Calculated properties

| formula | symmetry | case | theory | remark | result | lab value |
|---|---|---|---|---|---|---|
| orthorhombic ordered PbGe₀.₅Si₀.₅ | I2₁2₁2₁, orthorhombic | - | PET-OMAD-S (machine-learned potential) | - | G_VRH 16.44 GPa; E_VRH 43.82 GPa; highest zone-center phonon frequency of the computed cell 331.1 1/cm; ν (Hill average) 0.333; longitudinal wave speed cL in a polycrystal 3.042 km/s; transverse sound velocity vt of the polycrystalline aggregate 1.524 km/s | - |
| monoclinic Ag₂CdGeTe₂Se₂ | C2, monoclinic | - | TASK | - | calculated minimum vertical band gap 0.683 eV | - |
| trigonal In₄Al₂PAs₅ | P3m1, trigonal | - | PBEsol | - | me* 0.03 m_e | - |
| MgSr2Zn | P4/mmm | - | LDA | - | calculated band-gap energy 0.00 eV | - |
| tetragonal MgSm₂Y | P4mm, tetragonal | - | PBEsol | - | formation energy from the elements -0.03 eV per atom | - |
| Ta3V2N5 | P-6m2 | - | PBEsol | - | cell volume per atom 9.8 Å³/atom | - |
| Ta2VB4 | Immm | - | LDA | doubtful: it includes the strain energy of another functional's geometry | formation energy from the elements -0.78 eV per atom | - |
| hexagonal KInO₂ | P6₃/mmc, hexagonal | lattice parameters set to KRhO₂ values | PBEsol | - | calculated minimum vertical band gap 3.122 eV | - |
| rhombohedral BaLaNO | R3m, rhombohedral | - | PBEsol | - | me* 0.76 m_e | - |
| 211 MAX phase Ta₂AlC | - | - | PBEsol | - | resistivity ρ at 300 K 13.1 micro-ohm cm | resistivity = 23 μΩ cm (273 K) |
| tetragonal Sr₃Sc₂O₆ | I4/mmm, tetragonal | - | r2SCAN | - | me* 1.31 m_e | - |
| tetragonal MgLuNS | P4/mmm, tetragonal | - | LDA | - | formation energy from the elements -1.58 eV per atom | - |